Relaxed structures from a DFT study of a Si vacancy near the interface of Al2O3 on Si(001)

They can include metastable forms and reference structures, such as a clean host or a free molecule. Learned potentials proposed many of the starting structures, and made any amorphous part.

A periodic cell (Al54H4O93Si103, charge -1, net moment 1 μB), relaxed in r2SCAN:
254
Lattice="10.8885 0 0 0 10.8885 0 0.0498 0.3116 31.9149" pbc="T T T"
O 1.422 4.237 0.073
O 3.948 7.054 0.054
Si 5.073 5.935 0.504
Si 6 10.463 0.492
Si 8.365 2.609 0.581
Si 0.199 5.291 0.571
Si 7.745 8.816 0.578
Si 10.69 0.448 0.712
Si 2.557 3.201 0.732
Si 3.015 8.234 0.725
Si 6.826 6.989 1.707
Si 1.357 6.958 1.837
Si 6.861 1.362 1.861
Si 9.453 4.257 1.945
Si 9.495 9.679 1.891
Si 1.421 1.563 1.989
Si 4.133 4.35 1.993
Si 4.334 9.639 1.995
Si 2.859 0.142 3.246
Si 5.608 2.923 3.201
Si 10.847 8.235 3.223
Si 8.212 0.136 3.346
Si 10.844 2.906 3.327
Si 2.718 5.656 3.316
Si 5.615 8.214 3.353
Si 7.089 4.357 4.476
Si 9.433 6.784 4.529
Si 1.408 9.633 4.531
Si 4.204 1.557 4.575
Si 9.574 1.496 4.692
Si 1.387 4.244 4.65
Si 4.153 6.932 4.666
Si 6.909 9.618 4.705
Si 5.573 5.529 5.91
Si 0.09 0.105 5.952
Si 5.511 0.151 5.973
Si 2.795 2.864 5.952
Si 8.199 2.901 5.969
Si 0.012 5.611 5.966
Si 8.272 8.232 5.995
Si 2.773 8.318 5.959
Si 1.432 1.487 7.317
Si 6.875 1.511 7.341
Si 4.173 4.224 7.294
Si 9.583 4.223 7.342
Si 1.417 6.948 7.324
Si 6.855 6.915 7.334
Si 9.619 9.643 7.322
Si 4.128 9.676 7.326
Si 2.772 0.13 8.698
Si 8.254 0.128 8.675
Si 0.056 2.846 8.683
Si 5.496 2.872 8.683
Si 2.805 5.577 8.659
Si 8.225 5.577 8.704
Si 0.076 8.311 8.697
Si 5.495 8.298 8.679
Si 4.139 1.502 10.027
Si 1.429 4.22 10.018
Si 9.585 6.968 10.042
Si 6.883 9.657 10.029
Si 9.589 1.488 10.078
Si 6.865 4.215 10.059
Si 4.148 6.928 10.057
Si 1.411 9.663 10.084
Si 5.539 0.166 11.358
Si 2.763 2.838 11.38
Si 8.193 2.842 11.432
Si 0.063 5.6 11.36
Si 5.55 5.598 11.433
Si 2.775 8.28 11.415
Si 8.227 8.307 11.43
Si 0.043 0.125 11.469
Si 4.176 4.167 12.692
Si 9.555 4.278 12.702
Si 4.197 9.676 12.668
Si 1.417 1.509 12.803
Si 6.845 1.471 12.834
Si 1.393 6.921 12.779
Si 6.917 6.953 12.848
Si 9.532 9.668 12.849
Si 2.834 5.508 14.008
Si 10.853 2.929 14.057
Si 5.54 8.409 14.1
Si 2.866 10.98 14.058
Si 5.462 2.85 14.166
Si 8.285 5.559 14.225
Si 10.886 8.263 14.166
Si 8.161 11.023 14.279
Si 4.158 6.963 15.263
Si 1.45 4.184 15.366
Si 1.444 9.663 15.367
Si 9.506 1.648 15.529
Si 6.838 4.185 15.538
Si 4.107 1.463 15.56
Si 9.602 6.933 15.689
Si 6.772 9.67 15.722
Si 0.473 0.597 16.416
Si 2.167 2.279 16.574
Si 5.694 5.891 16.647
Si 2.678 8.128 16.618
Si 0.523 5.798 16.757
Si 7.958 2.72 17.049
Si 7.974 8.088 17.036
Si 5.591 0.42 17.098
O 1.581 7.005 17.174
O 6.853 6.89 17.309
O 6.963 1.375 17.522
H 0.166 0.314 17.849
H 4.897 5.345 17.763
O 3.593 8.718 17.801
O 2.196 2.353 18.242
O 0.428 5.033 18.208
O 8.515 8.741 18.41
O 8.284 3.341 18.484
O 5.186 0.371 18.742
Al 1.062 3.624 19.247
Al 1.608 0.849 19.281
O 1.505 10.023 19.292
Al 7.016 0.883 19.413
Al 3.731 8.267 19.458
O 8.778 0.607 19.61
O 2.503 4.67 19.593
O 5.434 7.62 19.599
O 0.339 2.051 19.683
Al 1.162 6.047 19.747
O 5.425 4.696 19.832
O 7.923 5.614 19.866
Al 8.644 9.632 19.94
Al 6.261 6.159 20.028
O 2.251 7.471 20.01
Al 7.627 3.776 20.15
O 10.693 7.206 20.098
O 6.578 2.292 20.324
O 6.905 10.16 20.326
Al 4.43 0.203 20.425
Al 0.859 8.779 20.364
O 2.885 1.047 20.515
Al 9.828 1.601 20.631
Al 3.907 4.426 20.576
O 0.279 4.679 20.577
Al 9.124 6.63 20.71
O 4.281 9.395 20.712
O 10.171 9.626 20.811
Al 6.024 8.704 20.982
O 8.082 8.106 21.098
O 9.069 3.133 21.168
O 4.132 3.033 21.631
O 6.104 6.624 21.784
O 5.226 0.728 21.931
O 10.615 0.931 22.046
O 3.409 5.497 22.002
Al 2.804 1.91 22.063
Al 5.848 2.498 22.072
O 6.928 4.057 22.059
Al 10.443 4.431 22.148
O 1.378 9.213 22.12
O 9.087 5.688 22.239
O 1.517 3.12 22.37
Al 10.639 10.034 22.523
O 6.217 9.136 22.749
Al 4.652 6.467 22.755
O 7.368 1.667 22.912
Al 8.207 8.443 22.901
Al 6.669 10.929 22.915
Al 8.326 3.118 22.977
Al 2.175 4.645 22.974
O 0.722 5.606 23.061
Al 7.223 5.574 23.105
O 9.997 8.301 23.186
O 2.175 0.9 23.344
O 3.979 7.962 23.271
O 8.355 10.218 23.253
Al 2.427 8.773 23.421
Al 0.423 1.803 23.522
O 10.07 3.168 23.452
O 5.295 2.727 23.971
O 5.486 5.565 23.986
Al 10.904 6.989 23.958
O 7.652 7.146 23.966
O 10.745 10.825 24.249
O 7.95 4.345 24.314
Al 4.981 9.18 24.285
O 2.994 4.114 24.416
O 5.738 10.829 24.509
O 1.462 7.848 24.584
Al 4.749 4.201 24.71
O 3.207 9.769 24.723
Al 9.13 10.494 24.846
Al 2.154 0.454 25.104
Al 5.081 1.425 25.102
O 1.043 2.061 25.301
O 10.242 6.157 25.362
Al 8.866 5.056 25.604
O 5.705 8.284 25.649
O 3.452 1.584 25.718
Al 7.396 7.678 25.66
O 8.543 9.055 25.7
Al 2.307 3.178 25.864
O 8.551 0.623 26.186
Al 1.991 8.441 26.213
O 7.713 6.091 26.45
O 1.436 10.227 26.446
O 4.474 4.342 26.485
O 1.837 4.934 26.507
O 5.881 2.029 26.568
O 9.868 4.216 26.817
O 3.461 7.44 26.763
Al 0.275 5.742 26.92
Al 3.367 5.704 27.063
Al 7.357 1.382 27.192
O 0.789 7.521 27.185
Al 5.176 8.109 27.421
Al 8.219 9.756 27.37
O 2.706 2.91 27.748
Al 4.713 2.864 27.679
O 7.25 8.284 27.676
Al 0.408 10.86 27.767
Al 9.675 2.979 28.015
O 9.929 9.723 27.955
O 7.961 2.653 28.196
Al 7.611 6.583 28.179
O 7.043 10.889 28.215
O 5.648 6.542 28.257
O 10.611 1.518 28.351
O 4.681 9.432 28.373
O 9.434 6.881 28.532
Al 10.633 8.133 28.489
O 0.518 5.226 28.68
O 4.412 1.357 28.759
O 3.302 5.284 28.843
O 5.593 3.777 28.949
Al 1.898 4.196 28.934
O 1.796 10.94 28.948
Al 2.685 1.549 28.962
Al 5.44 10.762 29.126
O 7.955 5.224 29.298
Al 4.989 5.4 29.41
Al 7.27 3.641 29.553
Al 9.811 5.409 29.638
O 9.912 3.523 29.693
O 1.636 2.689 29.919
O 0.565 8.594 29.878
Al 10.834 2.082 30.227
Al 1.389 9.951 30.404
O 5.676 10.955 30.837
O 0.38 0.434 31.049
O 5.508 5.544 31.019
H 8.231 8.816 31.093
O 7.545 3.168 31.167
O 10.3 6.011 31.177
H 3.403 2.893 31.546
O 2.6 9.626 31.532
O 9.788 2.003 31.901

A periodic cell (Al54H4O93Si103), relaxed in r2SCAN:
254
Lattice="10.8885 0 0 0 10.8885 0 0.0498 0.3116 31.9149" pbc="T T T"
O 9.745 1.838 0.113
O 1.292 4.177 0.105
O 4.045 7.116 0.076
Si 5.052 5.899 0.546
Si 6.053 10.308 0.531
Si 0.174 5.322 0.603
Si 10.622 0.5 0.728
Si 8.35 2.718 0.694
Si 2.459 3.162 0.714
Si 3.041 8.263 0.695
Si 7.716 8.513 0.824
Si 6.866 1.302 1.836
Si 1.408 6.972 1.787
Si 4.026 4.306 1.948
Si 9.477 9.661 1.884
Si 1.388 1.538 2.009
Si 4.304 9.651 2.009
Si 6.691 6.716 2.085
Si 9.534 4.448 2.197
Si 5.457 2.809 3.088
Si 2.831 0.135 3.249
Si 0.059 8.299 3.15
Si 2.692 5.65 3.31
Si 8.202 0.113 3.35
Si 0.006 2.904 3.38
Si 5.481 8.226 3.429
Si 6.775 4.394 4.257
Si 9.644 6.694 4.305
Si 1.394 9.673 4.55
Si 4.178 1.496 4.588
Si 9.534 1.522 4.672
Si 1.44 4.213 4.685
Si 4.03 6.96 4.714
Si 6.901 9.58 4.691
Si 8.148 3.028 5.812
Si 8.286 8.093 5.837
Si 0.041 0.123 5.944
Si 5.467 5.545 5.891
Si 0.062 5.6 5.949
Si 5.522 0.127 5.969
Si 2.809 2.821 5.972
Si 2.706 8.358 6.003
Si 9.588 9.569 7.231
Si 1.405 1.473 7.314
Si 6.865 1.576 7.254
Si 4.148 4.198 7.306
Si 9.547 4.247 7.276
Si 6.855 6.882 7.268
Si 1.393 6.963 7.346
Si 4.123 9.681 7.329
Si 8.239 0.126 8.571
Si 0.019 2.852 8.636
Si 5.503 8.284 8.635
Si 2.757 0.128 8.696
Si 5.497 2.869 8.673
Si 2.789 5.577 8.652
Si 8.207 5.572 8.678
Si 0.036 8.314 8.691
Si 4.126 1.503 10.012
Si 9.573 1.465 10.021
Si 1.395 4.218 9.99
Si 6.861 4.211 10.046
Si 4.154 6.923 10.032
Si 9.555 6.968 10.028
Si 6.871 9.674 9.974
Si 1.394 9.657 10.069
Si 5.527 0.162 11.332
Si 0.044 5.601 11.341
Si 0.03 0.126 11.444
Si 2.742 2.843 11.355
Si 8.188 2.822 11.4
Si 5.544 5.595 11.418
Si 2.77 8.272 11.39
Si 8.207 8.326 11.401
Si 4.188 9.671 12.648
Si 4.16 4.167 12.672
Si 9.546 4.266 12.679
Si 1.405 1.509 12.781
Si 6.835 1.465 12.812
Si 1.385 6.917 12.758
Si 6.905 6.963 12.826
Si 9.521 9.671 12.829
Si 10.848 2.929 14.043
Si 2.823 5.507 13.996
Si 2.858 10.98 14.036
Si 5.451 2.848 14.143
Si 10.88 8.262 14.146
Si 5.529 8.409 14.089
Si 8.278 5.56 14.199
Si 8.153 11.024 14.263
Si 4.151 6.96 15.252
Si 1.439 9.664 15.349
Si 1.442 4.18 15.357
Si 4.1 1.461 15.543
Si 9.501 1.648 15.512
Si 6.829 4.186 15.513
Si 9.599 6.929 15.671
Si 6.766 9.672 15.709
Si 0.463 0.592 16.406
Si 2.16 2.273 16.564
Si 5.692 5.891 16.635
Si 2.673 8.13 16.607
Si 0.519 5.795 16.755
Si 7.953 2.725 17.034
Si 7.974 8.091 17.024
Si 5.589 0.424 17.088
O 1.573 7.01 17.155
O 6.853 6.893 17.285
O 6.963 1.379 17.504
H 0.153 0.299 17.835
H 4.906 5.338 17.756
O 3.592 8.716 17.788
O 2.198 2.349 18.229
O 0.434 5.034 18.208
O 8.517 8.745 18.396
O 8.273 3.351 18.466
O 5.187 0.377 18.728
Al 1.075 3.625 19.247
Al 1.618 0.851 19.287
O 1.508 10.027 19.287
Al 7.024 0.891 19.404
Al 3.737 8.273 19.45
O 8.786 0.613 19.6
O 2.517 4.67 19.587
O 5.44 7.623 19.593
O 0.349 2.052 19.684
O 5.431 4.697 19.833
Al 1.172 6.047 19.753
O 7.926 5.621 19.86
Al 8.65 9.639 19.93
Al 6.263 6.163 20.03
O 2.258 7.474 20.003
Al 7.626 3.782 20.143
O 10.699 7.205 20.096
O 6.582 2.294 20.321
O 6.908 10.168 20.312
Al 4.443 0.21 20.42
Al 0.864 8.781 20.362
O 2.898 1.055 20.512
Al 9.834 1.606 20.63
Al 3.913 4.428 20.582
O 0.303 4.673 20.586
Al 9.124 6.64 20.703
O 4.288 9.402 20.701
O 10.176 9.63 20.808
Al 6.03 8.713 20.975
O 8.085 8.116 21.09
O 9.07 3.138 21.158
O 4.143 3.037 21.639
O 6.11 6.627 21.784
O 5.229 0.734 21.934
O 10.616 0.935 22.048
O 3.414 5.494 22.015
Al 2.827 1.9 22.07
Al 5.857 2.504 22.074
O 6.934 4.062 22.061
Al 10.444 4.449 22.149
O 1.383 9.207 22.12
O 9.091 5.698 22.233
O 1.548 3.114 22.406
Al 10.648 10.039 22.524
O 6.224 9.143 22.743
Al 4.659 6.471 22.756
O 7.37 1.676 22.917
Al 8.214 8.453 22.895
Al 6.674 10.936 22.92
Al 8.334 3.125 22.974
Al 2.183 4.65 23
O 0.727 5.611 23.07
Al 7.23 5.582 23.104
O 10.003 8.306 23.187
O 2.177 0.88 23.334
O 3.986 7.968 23.266
O 8.359 10.225 23.263
O 10.079 3.177 23.442
Al 2.43 8.768 23.422
Al 0.439 1.816 23.512
O 5.298 2.743 23.987
O 5.497 5.578 23.992
Al 10.911 6.997 23.963
O 7.664 7.155 23.963
O 7.967 4.358 24.314
Al 4.985 9.183 24.283
O 10.759 10.822 24.256
O 2.993 4.169 24.476
O 5.741 10.832 24.51
O 1.467 7.847 24.596
Al 4.767 4.219 24.732
O 3.205 9.755 24.738
Al 9.14 10.5 24.852
Al 2.148 0.44 25.092
Al 5.089 1.429 25.108
O 1.049 2.064 25.3
O 10.273 6.161 25.381
Al 8.881 5.07 25.605
O 5.715 8.292 25.647
O 3.452 1.568 25.684
Al 7.406 7.689 25.651
O 8.561 9.058 25.712
Al 2.341 3.138 25.87
O 8.554 0.627 26.2
Al 2.008 8.455 26.218
O 4.528 4.354 26.511
O 7.731 6.111 26.451
O 1.448 10.241 26.463
O 5.874 2.01 26.598
O 1.855 4.88 26.671
O 9.864 4.237 26.839
O 3.475 7.441 26.76
Al 0.273 5.77 26.96
Al 3.435 5.712 27.087
Al 7.36 1.377 27.215
O 0.808 7.543 27.217
Al 5.193 8.12 27.42
Al 8.234 9.76 27.376
O 2.797 2.864 27.734
Al 4.754 2.869 27.729
O 7.245 8.298 27.683
Al 0.412 10.897 27.762
Al 9.652 2.998 28.024
O 9.944 9.749 27.966
O 7.947 2.648 28.237
Al 7.617 6.601 28.178
O 7.063 10.884 28.239
O 10.617 1.556 28.346
O 5.65 6.545 28.262
O 4.679 9.436 28.374
Al 10.642 8.163 28.514
O 9.433 6.918 28.556
O 0.497 5.265 28.729
Al 1.905 4.224 28.777
O 4.457 1.35 28.853
O 3.334 5.285 28.861
Al 2.721 1.556 28.988
O 5.618 3.781 29.008
O 1.78 10.973 28.98
Al 5.471 10.73 29.152
O 7.957 5.246 29.3
Al 5.013 5.411 29.44
Al 7.302 3.662 29.606
O 9.875 3.54 29.71
Al 9.799 5.439 29.66
O 1.644 2.749 29.857
O 0.513 8.629 29.942
Al 10.865 2.15 30.208
Al 1.343 9.999 30.427
O 5.792 10.79 30.869
O 0.323 0.514 31.063
O 5.546 5.577 31.052
O 10.205 5.993 31.248
O 7.563 3.311 31.268
H 8.168 8.376 31.37
H 3.32 2.853 31.544
O 2.591 9.66 31.522

A periodic cell (Al54H4O93Si103), relaxed in r2SCAN:
254
Lattice="10.8885 0 0 0 10.8885 0 0.0498 0.3116 31.9149" pbc="T T T"
O 9.738 1.761 0.032
O 4.11 7.096 0.195
O 1.11 4.152 0.337
Si 5.99 10.354 0.481
Si 8.305 2.565 0.619
Si 5.177 5.905 0.593
Si 7.77 8.742 0.627
Si 10.681 0.503 0.716
Si 3.028 8.216 0.729
Si 2.413 3.225 0.797
Si 10.839 5.294 0.762
Si 6.822 1.248 1.83
Si 1.337 6.947 1.825
Si 9.502 9.725 1.863
Si 1.402 1.538 2.041
Si 4.088 4.329 1.976
Si 6.96 7.007 1.951
Si 4.295 9.653 2.004
Si 9.16 4.156 2.24
Si 5.517 2.793 3.098
Si 0.04 8.356 3.166
Si 2.859 0.149 3.264
Si 2.706 5.66 3.311
Si 8.204 0.119 3.352
Si 10.825 2.847 3.374
Si 5.579 8.274 3.384
Si 7.18 4.097 4.191
Si 9.454 7.026 4.411
Si 4.166 1.557 4.595
Si 1.357 4.255 4.63
Si 4.17 6.915 4.647
Si 1.466 9.641 4.557
Si 9.604 1.415 4.722
Si 6.872 9.667 4.731
Si 5.715 5.505 5.732
Si 8.223 2.842 5.929
Si 2.783 2.898 5.943
Si 10.823 5.644 5.861
Si 0.138 0.078 5.979
Si 5.482 0.177 5.992
Si 2.796 8.288 5.965
Si 8.27 8.3 5.984
Si 4.258 4.239 7.194
Si 1.448 1.505 7.317
Si 6.863 1.52 7.336
Si 9.563 4.24 7.279
Si 1.381 6.944 7.272
Si 6.888 6.897 7.265
Si 4.125 9.673 7.327
Si 9.642 9.658 7.335
Si 0.052 2.87 8.642
Si 2.836 5.581 8.57
Si 5.514 8.28 8.631
Si 2.776 0.135 8.696
Si 8.262 0.146 8.663
Si 5.501 2.891 8.664
Si 8.229 5.577 8.676
Si 0.081 8.301 8.69
Si 4.15 1.508 10.009
Si 1.461 4.226 9.96
Si 6.868 4.228 10.042
Si 4.149 6.935 10.012
Si 9.591 6.96 10.025
Si 6.894 9.648 9.996
Si 9.595 1.513 10.057
Si 1.412 9.668 10.071
Si 5.551 0.163 11.33
Si 0.092 5.598 11.325
Si 0.045 0.137 11.449
Si 2.768 2.844 11.354
Si 8.198 2.855 11.416
Si 5.545 5.609 11.407
Si 2.785 8.284 11.39
Si 8.235 8.309 11.409
Si 4.206 9.681 12.648
Si 4.178 4.175 12.671
Si 9.576 4.285 12.676
Si 1.423 1.517 12.783
Si 6.852 1.474 12.813
Si 1.404 6.924 12.757
Si 6.918 6.962 12.826
Si 9.537 9.676 12.829
Si 10.86 2.933 14.042
Si 2.839 5.513 13.996
Si 2.875 10.989 14.037
Si 5.467 2.855 14.144
Si 10.896 8.269 14.143
Si 5.546 8.415 14.087
Si 8.299 5.569 14.197
Si 8.166 0.141 14.263
Si 4.168 6.966 15.252
Si 1.456 9.668 15.346
Si 1.453 4.188 15.355
Si 4.111 1.473 15.546
Si 9.513 1.652 15.514
Si 6.852 4.19 15.511
Si 9.61 6.943 15.671
Si 6.777 9.681 15.71
Si 0.477 0.596 16.401
Si 2.167 2.282 16.565
Si 5.71 5.894 16.632
Si 2.685 8.133 16.606
Si 0.527 5.802 16.751
Si 7.964 2.727 17.038
Si 7.984 8.1 17.025
Si 5.595 0.432 17.09
O 1.584 7.013 17.151
O 6.865 6.9 17.285
O 6.969 1.385 17.508
H 0.169 0.307 17.832
H 4.926 5.333 17.751
O 3.595 8.721 17.793
O 2.189 2.357 18.23
O 0.431 5.043 18.204
O 8.522 8.751 18.399
O 8.284 3.353 18.472
O 5.188 0.385 18.729
Al 1.06 3.63 19.247
Al 1.611 0.855 19.284
O 1.501 10.03 19.291
Al 7.02 0.895 19.409
Al 3.732 8.273 19.453
O 8.782 0.617 19.605
O 2.498 4.673 19.6
O 5.436 7.624 19.599
O 0.343 2.055 19.689
O 5.409 4.706 19.837
Al 1.16 6.052 19.755
O 7.917 5.62 19.866
Al 8.646 9.642 19.934
Al 6.253 6.162 20.041
O 2.25 7.477 20.005
Al 7.632 3.782 20.146
O 10.69 7.211 20.101
O 6.58 2.303 20.322
O 6.904 10.17 20.312
Al 4.436 0.215 20.42
Al 0.858 8.784 20.365
O 2.89 1.059 20.511
Al 9.828 1.607 20.635
Al 3.897 4.433 20.589
O 0.275 4.681 20.58
Al 9.117 6.641 20.709
O 4.283 9.406 20.701
O 10.169 9.634 20.814
Al 6.025 8.719 20.975
O 8.077 8.117 21.094
O 9.065 3.139 21.167
O 4.131 3.039 21.639
O 6.103 6.627 21.793
O 5.227 0.738 21.93
O 3.403 5.498 22.024
O 10.603 0.938 22.057
Al 2.809 1.91 22.066
Al 5.847 2.509 22.074
O 6.926 4.065 22.068
O 1.374 9.207 22.126
Al 10.433 4.449 22.15
O 9.079 5.7 22.24
O 1.531 3.128 22.401
Al 10.64 10.039 22.528
O 6.216 9.146 22.745
Al 4.651 6.475 22.762
O 7.357 1.681 22.927
Al 8.2 8.454 22.9
Al 6.664 10.94 22.925
Al 8.322 3.129 22.983
Al 2.168 4.658 23.005
O 0.712 5.617 23.07
Al 7.22 5.584 23.111
O 9.99 8.308 23.193
O 2.161 0.896 23.335
O 3.975 7.97 23.272
O 8.35 10.227 23.268
O 10.068 3.183 23.45
Al 2.417 8.766 23.43
Al 0.425 1.823 23.515
O 5.272 2.748 23.984
O 5.484 5.58 23.999
Al 10.895 6.999 23.971
O 7.653 7.157 23.972
O 7.955 4.36 24.326
Al 4.97 9.188 24.286
O 10.757 10.816 24.26
O 2.967 4.178 24.488
O 5.725 10.837 24.512
O 1.454 7.847 24.605
Al 4.745 4.224 24.735
O 3.19 9.767 24.731
Al 9.136 10.494 24.855
Al 2.125 0.439 25.091
Al 5.063 1.432 25.101
O 1.025 2.067 25.304
O 10.259 6.165 25.39
Al 8.87 5.073 25.616
O 5.699 8.292 25.65
O 3.429 1.571 25.685
Al 7.391 7.69 25.66
O 8.547 9.058 25.72
Al 2.316 3.14 25.875
O 8.547 0.629 26.192
Al 1.98 8.452 26.232
O 4.51 4.365 26.513
O 7.724 6.115 26.467
O 1.426 10.236 26.465
O 5.855 2.021 26.583
O 1.835 4.894 26.701
O 9.865 4.245 26.85
O 3.452 7.446 26.77
Al 0.251 5.777 26.979
Al 3.424 5.721 27.106
Al 7.343 1.382 27.188
O 0.773 7.55 27.23
Al 5.176 8.125 27.422
Al 8.214 9.763 27.38
O 2.765 2.879 27.724
Al 4.73 2.879 27.715
O 7.224 8.301 27.689
Al 0.398 10.886 27.774
Al 9.644 2.995 28.024
O 9.921 9.749 27.98
O 7.935 2.657 28.199
Al 7.597 6.604 28.196
O 7.035 10.895 28.221
O 5.627 6.551 28.275
O 10.602 1.546 28.357
O 4.653 9.446 28.361
Al 10.615 8.164 28.536
O 9.398 6.931 28.612
O 4.424 1.368 28.817
Al 1.879 4.243 28.768
O 0.473 5.295 28.764
O 3.32 5.291 28.88
Al 2.691 1.574 28.975
O 5.591 3.787 29.001
O 1.786 10.968 28.97
Al 5.434 10.757 29.118
O 7.93 5.233 29.303
Al 5.003 5.415 29.461
Al 7.277 3.643 29.572
O 9.861 3.537 29.705
Al 9.766 5.432 29.7
O 1.619 2.769 29.851
O 0.51 8.632 29.949
Al 10.849 2.141 30.212
Al 1.386 9.979 30.422
O 5.697 10.871 30.835
O 0.406 0.504 31.07
O 5.578 5.592 31.064
O 7.519 3.187 31.203
H 8.236 8.638 31.169
O 10.076 5.934 31.335
H 3.185 2.997 31.53
O 2.63 9.577 31.502
